Formula & Symmetry & System & Method & Calculated smallest direct gap [eV] \\
\hline
Hf3ZrO8 & P-42m & -1.2% biaxial strain in the (001) plane & HSE06@PBE & 6.550 \\